When hollandite-type MnO2 is calculated with r2SCAN+U+rVV10, the magnetic moment is 0.00 μ_B/atom.

We ran r2SCAN+rVV10 on the neutral Te vacancy in Cu2CdGeTe4 (I-42m) (Te-rich chemical potentials) and found that its formation enthalpy is 2.04 eV.

We ran HSE06 with spin-orbit coupling where it matters, over all directions on AgAsO3 (R-3) and found that its electron band mass is 0.30 m₀.

We ran r2SCAN on Al10Ge2O19 (Pm) and found that its formation energy from the elements is -2.95 eV/atom.